{"compound": "ε-Fe₃Ge", "system": "(101̄0) face, thickness t = 13.1 Å", "method": "DFT-PBEsol", "surface energy [J/m²]": 1.7}
{"compound": "BaScIrO6", "space_group": "P312", "system": "(11-20) surface, 10.6 Å film", "method": "r²SCAN+rVV10", "surface energy [J/m²]": 0.8}
{"compound": "LiSe₂Tl", "space_group": "No. 122", "system": "(110) face, thickness t = 10.5 Å", "method": "DFT-PBEsol", "surface energy [J/m²]": 0.4}
{"compound": "Au₂RhY", "space_group": "No. 139", "system": "(100) face, thickness t = 4.0 Å", "method": "DFT-r2SCAN", "surface energy [J/m²]": 1.4}
{"compound": "AlGdO₃ perovskite", "space_group": "No. 62", "system": "(100) face, thickness t = 10.6 Å", "method": "DFT-PBEsol", "surface energy [J/m²]": 1.6}
{"compound": "Hf₂N₄NbZr", "space_group": "No. 166", "system": "(112̄0) face, thickness t = 6.3 Å", "method": "r²SCAN+D3(BJ)", "surface energy [J/m²]": 3.1}
{"compound": "AuCl₄K₅", "space_group": "No. 12", "system": "(010) face, thickness t = 6.7 Å", "method": "DFT-PBEsol", "surface energy [J/m²]": 0.3}
{"compound": "MgSc2SnO6", "space_group": "P-3m1", "system": "(10-10) surface, 11.6 Å film", "method": "DFT (LDA)", "remark": "doubtful: it includes the strain energy of another functional's geometry", "surface energy [J/m²]": 1.0}
{"compound": "NaO", "space_group": "No. 194", "system": "(112̄0) face, thickness t = 3.7 Å", "method": "MACE-MPA-0 (machine-learned potential)", "remark": "doubtful", "surface energy [J/m²]": 0.4}
{"compound": "AgCuGe₂La", "space_group": "No. 119", "system": "(100) face, thickness t = 8.5 Å", "method": "vdW-DF3-opt2", "remark": "doubtful: it includes the strain energy of another functional's geometry", "surface energy [J/m²]": 1.4}
{"compound": "BaCo₂Ga₅", "space_group": "No. 71", "system": "(010) face, thickness t = 6.9 Å", "method": "N12", "remark": "doubtful: it includes the strain energy of another functional's geometry", "surface energy [J/m²]": 1.2}
{"compound": "Ba3Mg2Zn", "space_group": "P4/mmm", "system": "(101) surface, 11.7 Å film", "method": "DFT-r2SCAN", "surface energy [J/m²]": 0.5}
{"compound": "BaAlGeF", "space_group": "P4/nmm", "system": "(101) surface, 3.9 Å film", "method": "DFT-r2SCAN", "surface energy [J/m²]": 0.7}
{"compound": "Co₂Mo₃RuSi₃", "space_group": "No. 156", "system": "(112̄0) face, thickness t = 3.9 Å", "method": "DFT-PBEsol", "surface energy [J/m²]": 2.3}
{"compound": "AlPdRhZn", "space_group": "No. 99", "system": "(110) face, thickness t = 8.5 Å", "method": "BEEF-vdW", "remark": "doubtful: it includes the strain energy of another functional's geometry", "surface energy [J/m²]": 1.5}
{"compound": "LaRhIn", "space_group": "P-62m", "system": "(10-10) surface, 6.5 Å film", "method": "DFT-HSE06", "remark": "doubtful: it includes the strain energy of another functional's geometry", "surface energy [J/m²]": 1.1}
{"compound": "L12 Pd₃Sn", "space_group": "No. 221", "system": "(311) face, thickness t = 4.8 Å", "method": "DFT-HSE06", "remark": "doubtful: it includes the strain energy of another functional's geometry", "surface energy [J/m²]": 1.4}
{"compound": "InNi₂Sn₂", "space_group": "No. 59", "system": "(100) face, thickness t = 4.4 Å", "method": "DFT-r2SCAN", "surface energy [J/m²]": 0.8}
{"compound": "In₂Pd", "space_group": "No. 140", "system": "(100) face, thickness t = 9.8 Å", "method": "DFT-HSE06", "remark": "doubtful: it includes the strain energy of another functional's geometry", "surface energy [J/m²]": 0.8}
{"compound": "CsAlSe2", "space_group": "Ama2", "system": "(110) surface, 8.3 Å film", "method": "N12-SX", "remark": "doubtful: it includes the strain energy of another functional's geometry", "surface energy [J/m²]": 0.4}
{"compound": "Au₃MgPd₃", "space_group": "No. 176", "system": "(101̄1) face, thickness t = 7.6 Å", "method": "vdW-DF3-opt2", "remark": "doubtful: it includes the strain energy of another functional's geometry", "surface energy [J/m²]": 1.6}
{"compound": "AgAu₄Cu₃Sn₄", "space_group": "No. 12", "system": "(010) face, thickness t = 13.1 Å", "method": "DFT-HSE06", "remark": "doubtful: it includes the strain energy of another functional's geometry", "surface energy [J/m²]": 0.8}
{"compound": "BaIrO₃", "space_group": "No. 186", "system": "(101̄0) face, thickness t = 19.8 Å", "method": "DFT-r2SCAN", "surface energy [J/m²]": 0.5}
{"compound": "Mo₄NbW", "space_group": "No. 35", "system": "(100) face, thickness t = 9.5 Å", "method": "r²SCAN+SOC", "remark": "doubtful: it includes the strain energy of another functional's geometry", "surface energy [J/m²]": 3.5}
{"compound": "ordered Cd₀.₂Zn₀.₈Se₀.₄Te₀.₆", "space_group": "No. 160", "system": "(112̄0) face, thickness t = 4.2 Å", "method": "DFT-r2SCAN", "surface energy [J/m²]": 0.2}
{"compound": "CaPd₄Sn₂", "space_group": "No. 140", "system": "(101) face, thickness t = 14.5 Å", "method": "DFT (LDA)", "remark": "doubtful: it includes the strain energy of another functional's geometry", "surface energy [J/m²]": 1.4}
{"compound": "CN₂Ti₆", "space_group": "No. 136", "system": "(001) face, thickness t = 13.7 Å", "method": "mBEEF", "remark": "doubtful: it includes the strain energy of another functional's geometry", "surface energy [J/m²]": 2.7}
{"compound": "GaMg₄Pt₂Si", "space_group": "No. 187", "system": "(112̄0) face, thickness t = 6.5 Å", "method": "MACE-MPA-0 (machine-learned potential)", "surface energy [J/m²]": 0.9}
{"compound": "AlAs₃In₂", "space_group": "No. 164", "system": "(101̄0) face, thickness t = 16.9 Å", "method": "DFT-r2SCAN", "remark": "doubtful: it includes the strain energy of another functional's geometry", "surface energy [J/m²]": 0.6}
{"compound": "Fe₂PdPt", "space_group": "No. 123", "system": "(110) face, thickness t = 5.7 Å", "method": "DFT-HSE06", "remark": "doubtful: it includes the strain energy of another functional's geometry", "surface energy [J/m²]": 1.8}
{"compound": "Fr₂I₅Tl₃", "space_group": "No. 12", "system": "(010) face, thickness t = 5.1 Å", "method": "r²SCAN+D3(BJ)-ATM", "surface energy [J/m²]": 0.2}
{"compound": "BrCl₅PtTl₂", "space_group": "No. 107", "system": "(100) face, thickness t = 13.8 Å", "method": "MACE-MPA-0 (machine-learned potential)", "surface energy [J/m²]": 0.1}